DFT results

With r2SCAN, we obtain for RbLiGeF6 in P312 (+2.4% shear strain between [0001] and [1-100]) a mean nearest-neighbour distance of 1.935 angstrom, a minimum first-shell coordination distance d_min of Li of 2.027 angstrom and a longest Li–neighbour distance in the first coordination sphere of 2.033 angstrom. With r2SCAN, we obtain for tetragonal In4AlPAs4 in I-4m2, No. 119 (lattice parameters set to In4AlPSb4 values) a mean nearest-neighbour distance of 2.729 angstrom and an average nearest-neighbor distance at the 4-coordinate As site of 2.755 angstrom. With r2SCAN, we obtain for MgCd2F6 in P-31m (on the lattice of MgZn2F6) a mean nearest-neighbour distance of 1.937 angstrom and an average nearest-neighbor distance at the 6-coordinate Cd site of 2.134 angstrom. With PBEsol, we obtain for trigonal Er3Sb2Te in P-3m1, No. 164 (lattice parameters set to Y3Sb2Te values) a mean nearest-neighbour distance of 3.040 angstrom and an average nearest-neighbor distance at the 6-coordinate Er site of 3.056 angstrom. Calculations on tetragonal TiPd in P4/nmm, No. 129 (lattice parameters set to TiAg values) with r2SCAN yield a mean nearest-neighbour distance of 2.742 angstrom and an average nearest-neighbor distance at the 12-coordinate Pd site of 2.930 angstrom. With r2SCAN, we obtain for tetragonal Rb4SSe in P4/mmm, No. 123 (lattice parameters set to K4SSe values) a mean nearest-neighbour distance of 3.246 angstrom and an average nearest-neighbor distance at the 10-coordinate Rb site of 3.571 angstrom. With PBEsol, we obtain for hexagonal Mo2Ru3Ni in P-6m2, No. 187 (+6.75% shear, axes [11-20] and [1-100]) a mean nearest-neighbour distance of 2.597 angstrom, a minimum first-shell coordination distance d_min of Ru of 2.551 angstrom and a longest Ru–neighbour distance in the first coordination sphere of 2.801 angstrom. With r2SCAN, we obtain for tetragonal Y4InZn in P4/mmm, No. 123 (lattice parameters set to Y4AuZn values) a mean nearest-neighbour distance of 3.141 angstrom and an average nearest-neighbor distance at the 8-coordinate In site of 3.235 angstrom. Calculations on trigonal InAlN2 in P3m1, No. 156 (uniaxial strain ∥ [0001]: +1.5%, transverse dimensions constant) with PBEsol yield a mean nearest-neighbour distance of 1.965 angstrom, a minimum first-shell coordination distance d_min of Al of 1.881 angstrom and a longest Al–neighbour distance in the first coordination sphere of 1.991 angstrom. With r2SCAN, we obtain for tetragonal Cu3Sn in I4/mmm, No. 139 (lattice parameters set to Cu3Ge values) a mean nearest-neighbour distance of 2.592 angstrom and an average nearest-neighbor distance at the 12-coordinate Sn site of 2.596 angstrom. With PBEsol, we obtain for Cs2SnHgCl6 in R-3 (on the lattice of Cs2SnHgBr6) a mean nearest-neighbour distance of 3.004 angstrom and an average nearest-neighbor distance at the 2-coordinate Cl site of 2.816 angstrom. With PBEsol, we obtain for monoclinic MgAgInAl in Cm, No. 8 (lattice parameters set to MgAgInGa values) a mean nearest-neighbour distance of 2.753 angstrom and an average nearest-neighbor distance at the 10-coordinate Al site of 2.899 angstrom. With r2SCAN, we obtain for triclinic PbBiVO5 in P-1, No. 2 (uniaxial strain ∥ [001]: -1.5%, transverse dimensions constant) a mean nearest-neighbour distance of 1.900 angstrom, a minimum first-shell coordination distance d_min of O of 1.688 angstrom and a longest O–neighbour distance in the first coordination sphere of 2.247 angstrom. Calculations on monoclinic SnSi3 in P2/m, No. 10 (lattice parameters set to GeSi3 values) with r2SCAN yield a mean nearest-neighbour distance of 2.321 angstrom and an average nearest-neighbor distance at the 4-coordinate Sn site of 2.485 angstrom. With r2SCAN, we obtain for D019 Mn3Ge (uniaxial strain ∥ [0001]: -2.25%, transverse dimensions constant) a mean nearest-neighbour distance of 2.646 angstrom, a minimum first-shell coordination distance d_min of Mn of 2.646 angstrom and a longest Mn–neighbour distance in the first coordination sphere of 2.764 angstrom. Calculations on tetragonal CaZn4 in I4/mmm, No. 139 (lattice parameters set to CaAl4 values) with r2SCAN yield a mean nearest-neighbour distance of 2.763 angstrom and a mean first-shell distance at the Zn site of 2.628 angstrom.